{"compound": "rhombohedral V3W3Ge2", "space_group": "R32", "method": "HSE06", "D(E) averaged from about 0.2 eV below to about 0.2 eV above E_F [states/eV per atom]": 0.319}
{"compound": "tetragonal SrSc2In3", "space_group": "P4/mmm", "system": "neutral Sc monovacancy, 24-atom simulation cell", "method": "HSE06", "D(E) averaged from about 0.4 eV below to about 0.4 eV above E_F [states/eV per atom]": 0.488}
{"compound": "Mg3Y3RhPd2", "space_group": "P-62m", "system": "(10-10) surface, 12.6 Å film", "method": "optPBE-vdW", "remark": "doubtful: it includes the strain energy of another functional's geometry", "surface energy γ [J m-2]": 1.2}
{"compound": "hexagonal AgAlO2 (silver aluminate)", "space_group": "P6_3/mmc", "system": "Se replacing O, 1-in-16 replacement", "method": "LDA", "remark": "doubtful: it includes the strain energy of another functional's geometry", "substitution energy [eV]": 5.9}
{"compound": "trigonal Al2BP2As", "space_group": "P3m1", "system": "(11-20) face, d_slab = 7.4 Å", "method": "HSE06", "theoretical energy band gap [eV]": 1.6}
{"compound": "alpha-copper pyrovanadate", "method": "r2SCAN", "remark": "not the ground state", "E_f [eV per atom]": -1.9}
{"compound": "ZrSeTe", "system": "Bi substituting for Se in a sheet, 1 in 12", "method": "r2SCAN+D3(BJ)-ATM", "remark": "doubtful", "E_vac − E_F [eV]": 5.3}
{"compound": "hexagonal MgS (magnesium sulfide)", "space_group": "P6_3mc", "system": "(10-10) face, d_slab = 6.9 Å", "method": "PET-OMat-S (machine-learned potential)", "surface energy γ [J m-2]": 0.6}